Calculated properties

We ran GGA-PBEsol on a slab model of the (110) surface of CuPdSr2As4 (thickness ≈ 8 Å, indices referred to the ordered cell) and found that its a-axis length is 6.360 Å, its b lattice parameter is 16.62 Å, its average nearest-neighbor distance is 2.582 Å and its thickness between the outermost atoms is 6.588 Å.